Computed values

With r2SCAN + spin-orbit coupling, we obtain for SrMnIrSi<sub>2</sub> (#119) an orbital moment μ<sub>L</sub> of Mn for spins parallel to the c axis of 0.052 μ_B, an orbital moment μ<sub>L</sub> of Ir for spins parallel to the c axis of 0.066 μ_B, a Mn orbital magnetic moment (spin quantization axis along a) of 0.058 μ_B and an Ir orbital magnetic moment (spin quantization axis along a) of 0.018 μ_B.
With r2SCAN + spin-orbit coupling, we obtain for Ag<sub>3</sub>Mn<sub>3</sub>TiS<sub>8</sub> (#166) an orbital moment μ<sub>L</sub> of Mn for spins parallel to the c axis of 0.002 μ_B and a Mn orbital magnetic moment (spin quantization axis along a) of 0.001 μ_B.
With r2SCAN + spin-orbit coupling, we obtain for Tl2CuCrS4 (Fddd) an orbital moment μ<sub>L</sub> of Cr for b-axis magnetisation of -0.005 μ_B.
Calculations on VRh<sub>2</sub>Pt<sub>8</sub> (#12) with r2SCAN + spin-orbit coupling yield a V orbital magnetic moment (spin quantization axis along [0.45 0 1]) of 0.069 μ_B, a Rh orbital magnetic moment (spin quantization axis along [0.45 0 1]) of 0.024 μ_B, a V orbital magnetic moment (spin quantization axis along [−0.43 0 1]) of 0.073 μ_B and a Rh orbital magnetic moment (spin quantization axis along [−0.43 0 1]) of 0.020 μ_B.
Calculations on Ti<sub>2</sub>MnCo (#225) with r2SCAN + spin-orbit coupling yield an orbital moment μ<sub>L</sub> of Co for spins parallel to the c axis of 0.031 μ_B and a Co orbital magnetic moment (spin quantization axis along a) of 0.029 μ_B.
With r2SCAN + spin-orbit coupling, we obtain for Sc<sub>3</sub>CoCu (#69) an orbital moment μ<sub>L</sub> of Co for spins parallel to the c axis of 0.019 μ_B and an orbital moment μ<sub>L</sub> of Co for b-axis magnetisation of 0.017 μ_B.
With r2SCAN + spin-orbit coupling, we obtain for MnRh<sub>6</sub>SiAs<sub>3</sub> (#187) an orbital moment μ<sub>L</sub> of Mn for spins parallel to the c axis of 0.010 μ_B and a Mn orbital magnetic moment (spin quantization axis along a) of 0.015 μ_B.
With r2SCAN + spin-orbit coupling, we obtain for Ni<sub>5</sub>Pt<sub>4</sub>Cu (#12) an orbital moment μ<sub>L</sub> of Cu for b-axis magnetisation of -0.004 μ_B and a Cu orbital magnetic moment (spin quantization axis along [0.13 0 1]) of -0.004 μ_B.
With r2SCAN + spin-orbit coupling, we obtain for TiMnP (#62) an orbital moment μ<sub>L</sub> of Ti for b-axis magnetisation of -0.013 μ_B, an orbital moment μ<sub>L</sub> of Mn for b-axis magnetisation of 0.023 μ_B, a Ti orbital magnetic moment (spin quantization axis along a) of -0.013 μ_B and a Mn orbital magnetic moment (spin quantization axis along a) of 0.023 μ_B.
With r2SCAN + spin-orbit coupling, we obtain for Sr<sub>3</sub>Cr<sub>2</sub>NbO<sub>9</sub> (#164) a Cr orbital magnetic moment (spin quantization axis along [1 0.54 −0.44]) of -0.048 μ_B and a Cr orbital magnetic moment (spin quantization axis along [0.42 1 0.52]) of -0.036 μ_B.
Calculations on Nb<sub>2</sub>Co<sub>3</sub>Ir<sub>3</sub> (#47) with r2SCAN + spin-orbit coupling yield a Nb orbital magnetic moment (spin quantization axis along a) of 0.000 μ_B and an orbital moment μ<sub>L</sub> of Nb for spins parallel to the c axis of 0.003 μ_B.
Calculations on Fe<sub>2</sub>Co<sub>3</sub>Ni (#65) with r2SCAN + spin-orbit coupling yield an orbital moment μ<sub>L</sub> of Fe for spins parallel to the c axis of 0.050 μ_B and an orbital moment μ<sub>L</sub> of Fe for b-axis magnetisation of 0.050 μ_B.